formula	space group	method	result
BeCdSn₂Bi₄	I-4, No. 82	PBEsol	E_f 0.2 eV per atom
ZnGa₂SiAs₄	I-42m, No. 121	optB86b-vdW	calculated smallest direct gap 0.675 eV